Mn2SeTe (P3m1, no. 156) was studied in HISS (remark: not the ground state), where its shear modulus (Hill average) equals 14.53 GPa, its Young's modulus (Hill average) equals 39.52 GPa, its elastic constant C11 equals 67.71 GPa, its elastic constant C12 equals 38.83 GPa, its elastic constant C13 equals 34.60 GPa and its elastic constant C33 equals 72.70 GPa. V5C3P2 (R-3m) was studied in PET-OMAD-S (machine-learned potential), where its shear modulus (Hill average) equals 135.8 GPa, its Young's modulus (Hill average) equals 340.8 GPa, its elastic constant C11 equals 375.0 GPa, its elastic constant C12 equals 116.7 GPa, its elastic constant C13 equals 192.2 GPa and its elastic constant C33 equals 341.1 GPa. Within PET-OMat-S (machine-learned potential), Ag5NiSn2 (R3m) is found to have a shear modulus (Hill average) of 10.16 GPa, a Young's modulus (Hill average) of 29.24 GPa, an elastic constant C11 of 111.7 GPa, an elastic constant C12 of 75.69 GPa, an elastic constant C13 of 53.89 GPa and an elastic constant C33 of 134.4 GPa. Lu3Ru2Al (P4/mmm, no. 123) was studied in PET-OMAD-S (machine-learned potential), where its shear modulus (Hill average) equals 52.02 GPa, its Young's modulus (Hill average) equals 133.4 GPa, its elastic constant C11 equals 187.2 GPa, its elastic constant C12 equals 65.97 GPa, its elastic constant C13 equals 72.16 GPa and its elastic constant C33 equals 133.2 GPa. LaPb2 (Cmmm) was studied in SevenNet-l3i5 (machine-learned potential) (remark: doubtful: it relaxed to a cell whose proportions differ from the given one's by over 8%), where its shear modulus (Hill average) equals 15.18 GPa, its Young's modulus (Hill average) equals 41.18 GPa, its Poisson's ratio (Hill average) equals 0.356, its longitudinal speed of sound in a polycrystal equals 2.659 km/s, its transverse speed of sound in a polycrystal equals 1.257 km/s and its elastic Debye temperature equals 132.8 K. NaSc2SbO6 (R3, no. 146) was studied in GGA-PBEsol, where its shear modulus (Hill average) equals 62.02 GPa, its Young's modulus (Hill average) equals 160.5 GPa, its elastic constant C11 equals 234.3 GPa, its elastic constant C12 equals 110.2 GPa and its elastic constant C13 equals 73.61 GPa. Within SevenNet-0 (machine-learned potential), CrRu2MoN4 (P-3m1, no. 164) is found to have a shear modulus (Hill average) of 41.47 GPa, a Young's modulus (Hill average) of 114.6 GPa, an elastic constant C11 of 265.7 GPa, an elastic constant C12 of 114.1 GPa, an elastic constant C13 of 96.91 GPa and an elastic constant C33 of 305.1 GPa. Within PET-OMat-S (machine-learned potential), Pt4Co4Si3Ge (Pm, no. 6) is found to have a shear modulus (Hill average) of 50.41 GPa, a Young's modulus (Hill average) of 139.1 GPa, a Poisson's ratio (Hill average) of 0.380, a longitudinal speed of sound in a polycrystal of 4.569 km/s, a transverse speed of sound in a polycrystal of 2.013 km/s and an elastic Debye temperature of 287.4 K. Within LDA, KBiSTe (R3m) is found to have a shear modulus (Hill average) of 20.86 GPa, a Young's modulus (Hill average) of 52.90 GPa, an elastic constant C11 of 71.84 GPa, an elastic constant C12 of 22.35 GPa and an elastic constant C13 of 25.49 GPa. Ag2CdSiSe2Te2 (Cm) was studied in PET-OMat-S (machine-learned potential), where its shear modulus (Hill average) equals 14.40 GPa, its Young's modulus (Hill average) equals 38.74 GPa, its highest zone-centre vibration of the computed cell equals 370.9 cm⁻¹, its energy relative to the Fmm2 order equals -2.286 meV/atom, its Poisson's ratio (Hill average) equals 0.345 and its longitudinal speed of sound in a polycrystal equals 3.344 km/s. Mn2Co4AlSi (R-3m, no. 166) was studied in PET-OMat-S (machine-learned potential), where its shear modulus (Hill average) equals 106.3 GPa, its Young's modulus (Hill average) equals 269.6 GPa, its elastic constant C11 equals 360.8 GPa, its elastic constant C12 equals 123.1 GPa, its elastic constant C13 equals 96.79 GPa and its elastic constant C33 equals 393.1 GPa. Within PET-MAD-S 1.6 (machine-learned potential), V3MoN2 (P3m1) is found to have a shear modulus (Hill average) of 79.58 GPa, a Young's modulus (Hill average) of 217.6 GPa, an elastic constant C11 of 456.0 GPa, an elastic constant C12 of 164.5 GPa, an elastic constant C13 of 194.7 GPa and an elastic constant C33 of 438.5 GPa. Within MACE-MPA-0 (machine-learned potential), BaFeNiP2 (F222, no. 22) is found to have a shear modulus (Hill average) of 49.48 GPa, a Young's modulus (Hill average) of 126.0 GPa, a Poisson's ratio (Hill average) of 0.274, a longitudinal speed of sound in a polycrystal of 5.280 km/s, a transverse speed of sound in a polycrystal of 2.948 km/s and an elastic Debye temperature of 370.8 K. Within r²SCAN, SrTlO6Br (P312, no. 149) (on the lattice of SrTlO6I) is found to have a shear modulus (Hill average) of 31.13 GPa, a Young's modulus (Hill average) of 80.87 GPa, an elastic constant C11 of 151.0 GPa, an elastic constant C12 of 83.09 GPa and an elastic constant C13 of 29.91 GPa. Ir2NiCu2Al5 (Cm, no. 8) was studied in MACE-MPA-0 (machine-learned potential), where its shear modulus (Hill average) equals 66.88 GPa, its Young's modulus (Hill average) equals 170.9 GPa, its Poisson's ratio (Hill average) equals 0.277, its longitudinal speed of sound in a polycrystal equals 5.196 km/s, its transverse speed of sound in a polycrystal equals 2.884 km/s and its elastic Debye temperature equals 391.6 K. Within SOGGA11, Lu4P3Bi (Pm-3m) is found to have a shear modulus (Hill average) of 54.15 GPa, a Young's modulus (Hill average) of 131.8 GPa, an elastic constant C11 of 187.8 GPa, an elastic constant C12 of 22.58 GPa, an elastic constant C44 of 40.55 GPa and a Poisson's ratio (Hill average) of 0.217. Hf5MoC6 (C2/m) was studied in PET-OMAD-S (machine-learned potential), where its shear modulus (Hill average) equals 162.1 GPa, its Young's modulus (Hill average) equals 398.8 GPa, its Poisson's ratio (Hill average) equals 0.230, its longitudinal speed of sound in a polycrystal equals 6.098 km/s, its transverse speed of sound in a polycrystal equals 3.612 km/s and its elastic Debye temperature equals 523.0 K. Within PET-OMat-S (machine-learned potential), FeCo4Si2 (R-3m, no. 166) is found to have a shear modulus (Hill average) of 85.18 GPa, a Young's modulus (Hill average) of 223.2 GPa, an elastic constant C11 of 328.7 GPa, an elastic constant C12 of 145.6 GPa, an elastic constant C13 of 119.4 GPa and an elastic constant C33 of 338.1 GPa. Within SevenNet-0 (machine-learned potential), ScAg4Sn (F-43m, no. 216) is found to have a shear modulus (Hill average) of 20.27 GPa, a Young's modulus (Hill average) of 56.22 GPa, an elastic constant C11 of 101.5 GPa, an elastic constant C12 of 73.23 GPa, an elastic constant C44 of 25.82 GPa and a Poisson's ratio (Hill average) of 0.387. Fe6PtPdAg2 (P4mm, no. 99) was studied in EAM (force field) (remark: doubtful: it relaxed to a cell whose proportions differ from the given one's by over 8%), where its shear modulus (Hill average) equals 44.38 GPa, its Young's modulus (Hill average) equals 120.5 GPa, its elastic constant C11 equals 217.9 GPa, its elastic constant C12 equals 105.1 GPa, its elastic constant C13 equals 136.0 GPa and its elastic constant C33 equals 135.5 GPa. W4NiGaS8 (F-43m, no. 216) was studied in r²SCAN, where its shear modulus (Hill average) equals 44.06 GPa, its Young's modulus (Hill average) equals 119.7 GPa, its elastic constant C11 equals 187.6 GPa, its elastic constant C12 equals 116.7 GPa, its elastic constant C44 equals 50.97 GPa and its Poisson's ratio (Hill average) equals 0.358. KAgC2 (P4_2/mmc, no. 131) was studied in r²SCAN, where its shear modulus (Hill average) equals 12.71 GPa, its Young's modulus (Hill average) equals 33.19 GPa, its elastic constant C11 equals 168.9 GPa, its elastic constant C12 equals 5.02 GPa and its elastic constant C13 equals 6.32 GPa. TaPt7 (C2/m, no. 12) was studied in EAM (force field), where its shear modulus (Hill average) equals 42.51 GPa, its Young's modulus (Hill average) equals 120.4 GPa, its Poisson's ratio (Hill average) equals 0.416, its longitudinal speed of sound in a polycrystal equals 3.776 km/s, its transverse speed of sound in a polycrystal equals 1.429 km/s and its elastic Debye temperature equals 193.9 K. Within MACE-MPA-0 (machine-learned potential), CdTiN2 (I-42d, no. 122) is found to have a shear modulus (Hill average) of 47.07 GPa, a Young's modulus (Hill average) of 127.0 GPa, an elastic constant C11 of 193.8 GPa, an elastic constant C12 of 113.8 GPa, an elastic constant C13 of 120.2 GPa and an elastic constant C33 of 172.8 GPa.